At the rev-vdW-DF2 level, the reaction MoO2Br2* → MoOBr2* + O* on Mo(321) precovered with 10.8 H per nm² (1.11 nm² cell) (remark: this method missed its lab check on clean surfaces' barriers; it may split as it lands; a ligand has nearly left the adsorbed molecule; further bonds break past the saddle) shows an energy barrier for the surface reaction from the adsorbed initial state of 0.50 eV.
According to optB88-vdW//rev-vdW-DF2, splitting of SiH2OC(CH3)(CHC(CH3)(O))* on Rh(100) into co-product adsorbates acetylacetonate (acac*) and SiH2* (acac: acetylacetonate) (remark: the same calculation in rev-vdW-DF2 missed its lab check; the saddle is mainly another motion than the bond's breaking; a reactant or product has no intact minimum; further bonds break past the saddle) has an energy barrier for the surface reaction from the adsorbed initial state of 0.10 eV.
According to RPBE//rev-vdW-DF2, surface decomposition of Ir(CH2CHCHCH2)* to Ir* + CH2CHCHCH2* over Ir(100) has an energy barrier for the surface reaction from the adsorbed initial state of 1.19 eV.
According to rev-vdW-DF2, CH3CH(CH3)OH(a) → CH3C(CH3)OH(a) + H(a) on Ru(0001) precovered with 1.3 1,5-COD/nm² (1.59 nm² cell, cod: 1,5-cyclooctadiene) (remark: this method missed its lab check on clean surfaces' barriers) has an energy barrier for the surface reaction from the adsorbed initial state of 0.84 eV.